First-principles data

Formula, Method, Remark, Thermodynamic energy threshold E_thr at 0 K [eV]
gas-phase dissociative ionization e⁻ + SbCl2(NMe2) → SbCl(NMe2)⁺ + Cl + 2 e⁻, PBE0-D3(BJ)//ωB97X-D3(BJ), not checked against measurements, 10.30
dissociative ionization of gaseous BBr2(SH) by electron impact to give BBr2 + SH⁺ + 2 e⁻, CCSD(T)//ωB97X-D3(BJ), not checked against measurements, 14.77
reaction BH(NH2)2(g) + e⁻ → BH(NH2)⁺(g) + NH2⁻(g) + e⁻, CCSD(T)//ωB97X-D3(BJ), not checked against measurements, 11.67
the gas-phase dissociative electron attachment e⁻ + SiF2(SMe) → SiF2⁻ + SMe, B2GP-PLYP-D3(BJ)//ωB97X-D3(BJ), not checked against measurements, 1.38
the gas-phase dissociative electron attachment e⁻ + CrS2 → CrS⁻ + S, PBE0-D3(BJ)//ωB97X-D3(BJ), not checked against measurements, 1.55
dissociative electron capture by gaseous FeCl(CO) to give Fe(CO)⁻ and atomic chlorine, PBE0-D3(BJ)//ωB97X-D3(BJ), not checked against measurements, 3.98
gas-phase dissociative electron attachment e⁻ + AlMe2(NEt2) → AlMe2⁻ + NEt2, r2SCAN-D4//ωB97X-D3(BJ), not checked against measurements, 3.00
formation of the WH⁺/F⁻ ion pair in electron collisions with free WHF molecules, r2SCAN-D4//ωB97X-D3(BJ), not checked against measurements, 10.59